Simulation summary

| Formula | Symmetry | Case | Functional | Result |
|---|---|---|---|---|
| Ba2SrIn | P4/mmm | La substituting for Sr, 1 in 8 | r²SCAN | substitutional energy 1.14 eV |
| RuSbAs | P21/c | (010) surface, 16.1 Å film | HSEsol | ionization energy 5.22 eV |